Formula  Symmetry  System  Functional  Result  measured
orthorhombic Li4Sr3P4  Immm  -  LAK  mass density 3.10 g/cm^3; ΔE vs. competing phases -3 meV atom⁻¹  -
CuCrO4  P-1  -  r2SCAN+U  mass density 3.98 g/cm^3; ΔE vs. competing phases -35 meV atom⁻¹  -
rhombohedral CdAl4As4Se  R3m  -  r2SCAN+rVV10  mass density 4.21 g/cm^3; ΔE vs. competing phases 9 meV atom⁻¹; E_coh 3.75 eV/atom  -
NdSmMn4Ge4  P4/mmm  -  r²SCAN  mass density 7.11 g/cm^3; ΔE vs. competing phases -1 meV atom⁻¹; density of states at the Fermi level 0.46 per eV per atom  -
orthorhombic Ga4GeO7  Pmn21  -  r²SCAN  mass density 4.46 g/cm^3; ΔE vs. competing phases 142 meV atom⁻¹; E_coh 4.75 eV/atom  -
monoclinic SrSn3S4  Pm  -  r²SCAN  mass density 4.65 g/cm^3; ΔE vs. competing phases 36 meV atom⁻¹; E_coh 3.87 eV/atom  -
orthorhombic ZrTaN3  Pnma  -  r²SCAN  mass density 9.72 g/cm^3; ΔE vs. competing phases 54 meV atom⁻¹; E_coh 7.07 eV/atom  -
HP-Bi2O3  P31c  -  r2SCAN+rVV10  mass density 9.99 g/cm^3; ΔE vs. competing phases 27 meV atom⁻¹; E_coh 4.05 eV/atom  Bi2O3 (P21/c): cohesive energy 1735.6 kJ/mol (298 K, enthalpy of atomisation at 298.15 K); Bi2O3 (α (bismite), P21/c): density 9.371 g/cm³ (298 K, X-ray density)
orthorhombic YMoO3  Pnma  -  r2SCAN+U  mass density 6.25 g/cm^3; ΔE vs. competing phases -22 meV atom⁻¹  -
YMoB4  P6/mmm  no spin  r²SCAN  mass density 6.27 g/cm^3; E_coh 6.30 eV/atom; density of states at the Fermi level 0.264 per eV per atom  -
Ti8N5  R-3m  -  r²SCAN  mass density 5.04 g/cm^3; ΔE vs. competing phases 25 meV atom⁻¹; E_coh 6.32 eV/atom; density of states at the Fermi level 0.61 per eV per atom  -
monoclinic Mg2V4O9  C2/c  -  r2SCAN+U  mass density 4.36 g/cm^3  -
orthorhombic Hg2CdTe2S  Imm2  -  r2SCAN+rVV10  mass density 7.09 g/cm^3; ΔE vs. competing phases 61 meV atom⁻¹; E_coh 2.13 eV/atom  -
YBr2Cl  C2/m  -  r2SCAN+rVV10  mass density 3.54 g/cm^3; ΔE vs. competing phases 13 meV atom⁻¹; E_coh 4.46 eV/atom  -
rhombohedral PbMgO3  R-3  -  r²SCAN  mass density 7.61 g/cm^3; ΔE vs. competing phases 21 meV atom⁻¹; E_coh 4.38 eV/atom  -
orthorhombic Ca4NiZn3  Pmm2  -  r²SCAN  mass density 3.45 g/cm^3; ΔE vs. competing phases 17 meV atom⁻¹; E_coh 2.38 eV/atom; density of states at the Fermi level 0.67 per eV per atom  -
monoclinic Fe6Ga2Al  C2/m  -  r²SCAN  mass density 7.40 g/cm^3; ΔE vs. competing phases 27 meV atom⁻¹; E_coh 4.27 eV/atom; density of states at the Fermi level 0.41 per eV per atom  -
cubic Ca4Al6O12(SO4)  -  -  r²SCAN  mass density 2.70 g/cm^3; ΔE vs. competing phases 37 meV atom⁻¹; E_coh 5.98 eV/atom  Ca4Al6O12(SO4) (ye'elimite, I4132): density 2.61 g/cm³ (from unit cell, X-ray)
rhombohedral Ti3WC4  R-3m  -  r²SCAN  mass density 7.67 g/cm^3; ΔE vs. competing phases 57 meV atom⁻¹; E_coh 7.31 eV/atom; density of states at the Fermi level 0.23 per eV per atom  -
triclinic ZnTaO3  P-1  -  r²SCAN  mass density 7.14 g/cm^3; ΔE vs. competing phases 122 meV atom⁻¹; E_coh 5.98 eV/atom  -
cubic Y12Co6Ga  Im-3  -  r²SCAN  mass density 5.45 g/cm^3; ΔE vs. competing phases 29 meV atom⁻¹; E_coh 4.38 eV/atom; density of states at the Fermi level 0.71 per eV per atom  -
InTi4N3  P63/mmc  -  r²SCAN  mass density 6.12 g/cm^3; ΔE vs. competing phases -13 meV atom⁻¹; E_coh 6.02 eV/atom; density of states at the Fermi level 0.23 per eV per atom  -
monoclinic SrCu2In2  C2/m  -  r²SCAN  mass density 6.53 g/cm^3; ΔE vs. competing phases 83 meV atom⁻¹; E_coh 3.17 eV/atom; density of states at the Fermi level 0.54 per eV per atom  -
orthorhombic Sr3Cu2O5  Immm  no spin  r²SCAN  mass density 5.60 g/cm^3; E_coh 4.88 eV/atom; density of states at the Fermi level 0.212 per eV per atom  -
trigonal BaSiTeO6  P312  -  r2SCAN+rVV10  mass density 5.20 g/cm^3; ΔE vs. competing phases 4 meV atom⁻¹; E_coh 5.31 eV/atom  -
BiCl3  R3m  -  r2SCAN+rVV10  mass density 4.64 g/cm^3; ΔE vs. competing phases 65 meV atom⁻¹; E_coh 2.79 eV/atom  BiCl3 (Pna21): density 4.75 g/cm³ (printed as specific gravity), cohesive energy 951.2 kJ/mol (298 K, enthalpy of atomisation at 298.15 K)
TaS2  P63/mmc  no spin  r²SCAN  mass density 6.65 g/cm^3; density of states at the Fermi level 0.773 per eV per atom  TaS2 (hexagonal, P63/mmc): density 6.86 g/cm³
tetragonal Ni6AlGe  P4/mmm  -  r²SCAN  mass density 8.53 g/cm^3; ΔE vs. competing phases 0 meV atom⁻¹; E_coh 4.76 eV/atom; density of states at the Fermi level 0.65 per eV per atom  -
Li5GaF8  Cmmm  -  r²SCAN  mass density 3.12 g/cm^3; ΔE vs. competing phases 41 meV atom⁻¹; E_coh 4.35 eV/atom  -
double perovskite Sr2CaTeO6  -  -  r²SCAN  mass density 5.23 g/cm^3; ΔE vs. competing phases -39 meV atom⁻¹; E_coh 5.12 eV/atom  -
Cu3Mo2O9  P-1  -  r²SCAN  mass density 4.65 g/cm^3; ΔE vs. competing phases 2 meV atom⁻¹; E_coh 4.99 eV/atom  -
orthorhombic KHCO2  Cmcm  -  r²SCAN  mass density 2.04 g/cm^3; ΔE vs. competing phases 96 meV atom⁻¹; E_coh 4.67 eV/atom  -